First-principles data

| crystal | space group | case | expt. | method | remark | result |
|---|---|---|---|---|---|---|
| VTaSe₅ | I4mm, No. 107 | - | - | PBE | - | density 3.931 g/cm³; mean distance to the nearest neighbour 2.375 Å; lattice constant a 6.663 Å; lattice constant c 11.93 Å; mean distance from the Se site to its 2 nearest neighbours 2.422 Å |
| Ir8GeSi7 | R3 | - | - | PBE | - | density 13.65 g/cm³; mean distance to the nearest neighbour 2.483 Å; lattice constant a 6.762 Å; lattice constant c 16.65 Å; mean distance from the Ir site to its 13 nearest neighbours 2.760 Å |
| B2 iron rhodium | Pm3̄m, No. 221 | - | a = 2.986 Å (CsCl type, furnace cooled from 1000 C) | PBEsol | - | density 10.12 g/cm³; mean distance to the nearest neighbour 2.567 Å; lattice constant a 2.964 Å; mean distance from the Fe site to its 8 nearest neighbours 2.567 Å |
| Nb₂ScLiO₆ | P4/mmm, No. 123 | - | - | PBE | - | density 4.422 g/cm³; mean distance to the nearest neighbour 2.140 Å; lattice constant a 3.978 Å; lattice constant c 7.919 Å; mean distance from the Li site to its 12 nearest neighbours 2.882 Å |
| Zr₂SrBaS₆ | P6̄m2, No. 187 | - | - | PBE | - | density 3.929 g/cm³; mean distance to the nearest neighbour 2.733 Å; lattice constant a 6.847 Å; lattice constant c 6.242 Å; mean distance from the Zr site to its 6 nearest neighbours 2.561 Å |
| Ca₃CTe | Pm3̄m, No. 221 | -0.75% [001] uniaxial strain | - | PBEsol | - | density 3.554 g/cm³; mean distance to the nearest neighbour 2.677 Å; shortest distance from Te to its first shell of neighbours 3.496 Å; longest distance from Te to its first shell of neighbours 3.512 Å; mean transverse strain 0.156 % |
| Cr₄MgO₈ | F4̄3m, No. 216 | +0.5% (001) biaxial strain | - | PBE | - | density 4.109 g/cm³; mean distance to the nearest neighbour 1.949 Å; shortest distance from O to its first shell of neighbours 1.928 Å; longest distance from O to its first shell of neighbours 2.009 Å; strain normal to the (001) plane -0.537 % |
| ordered Hf₀.₅Zr₀.₅O₂ | P4̄m2, No. 115 | - | - | LDA | - | density 8.623 g/cm³; mean distance to the nearest neighbour 2.060 Å; lattice constant a 3.547 Å; lattice constant c 5.107 Å; mean distance from the Zr site to its 4 nearest neighbours 2.064 Å |
| Ni₂CoSi | Fm3̄m, No. 225 | - | - | PBEsol | - | density 8.097 g/cm³; mean distance to the nearest neighbour 2.388 Å; lattice constant a 5.514 Å; mean distance from the Co site to its 8 nearest neighbours 2.388 Å |
| V2NiSi6 | Immm | - | - | PBEsol | - | density 4.338 g/cm³; mean distance to the nearest neighbour 2.382 Å; lattice constant a 3.443 Å; lattice constant b 6.878 Å; lattice constant c 10.64 Å; mean distance from the V site to its 8 nearest neighbours 2.514 Å |
| FeMnCoS₄ | Imma, No. 74 | - | - | PBE | not the ground state | density 4.613 g/cm³; mean distance to the nearest neighbour 2.210 Å; lattice constant a 6.719 Å; lattice constant b 6.763 Å; lattice constant c 9.442 Å; mean distance from the Fe site to its 4 nearest neighbours 2.170 Å |
| VYLi₄O₆ | C2, No. 5 | - | - | PBEsol | - | density 3.874 g/cm³; mean distance to the nearest neighbour 1.967 Å; lattice constant a 5.151 Å; lattice constant b 9.010 Å; lattice constant c 5.198 Å; β of the conventional cell 110.5 ° |